DFT results

Formula; Symmetry; Case; Method; Remark; Result
Zr8Ni3Ge; P422; -; r²SCAN+rVV10; -; formation energy per atom -0.4 eV per atom
AgCuHgSnS4; I-4; -; PET-OMat-S (machine-learned potential); -; formation energy per atom -0.3 eV per atom
W2Si3C5; P3m1; -; DFT-r2SCAN; -; average DOS within approximately ±0.2 eV of the Fermi level 0.335 states/eV per atom
Ti3NbC2N2; P4mm; lattice parameters set to Ti3VC2N2 values; HISS; -; average DOS within approximately ±0.2 eV of the Fermi level 0.266 states/eV per atom
CsAgF6; R-3m; under 1.5 GPa; DFT-HSE06; -; calculated direct gap Eg,dir 3.610 eV
NaBaSeF; P4/nmm; -; DFT (LDA); -; "average ε∞ 4.188; isotropically averaged refractive index n(λ → ∞) 2.047"
MgHf4InC2; P-6m2; -; r²SCAN+D3(BJ)-ATM; -; average DOS within approximately ±0.2 eV of the Fermi level 0.425 states/eV per atom
MgHfAu2; Fm-3m; -; SCAN+rVV10; -; formation energy per atom -0.8 eV per atom
Ag2Ni3In; R-3m; -; DFT-PBEsol; -; bulk modulus K 141 GPa
Cd3Hg2S4Te; Imm2; at 2 GPa; Stillinger-Weber (force field); -; volume 26 Å3/atom
zinc-blende BeS; F-43m; under biaxial strain of -1% in the (111) plane; DFT-HSE06; -; calculated direct gap Eg,dir 6.730 eV
NbTiSSe3; P3m1; -; HISS; -; average DOS within approximately ±0.2 eV of the Fermi level 0.357 states/eV per atom
PdSe2F; C222_1; -; DFT-r2SCAN; -; average DOS within approximately ±0.2 eV of the Fermi level 0.484 states/eV per atom
PdRh2Ga3; P4/mmm; -; DFT-PBEsol; without LO-TO splitting; highest phonon wavenumber at q = 0 (without LO–TO splitting) 232 cm^-1
LaOsH6; R-3m; -; DFT (LDA); doubtful; formation energy per atom -0.4 eV per atom
BaSrCa2Cu; P4/mmm; -; PET-OMat-S (machine-learned potential); -; volume 42 Å3/atom